DFT results

CdZnO2 (space group P4mm) by rVV10 -> average volume per atom 14.1 Å3/atom